Computed values

## Ba₂SiAl (R3m)
DFT-r2SCAN results
atomic volume: 38.1 Å³/atom

## MoCo4Rh2Ga (P4/mmm)
DFT-HSE06 results
atomic volume: 11.9 Å³/atom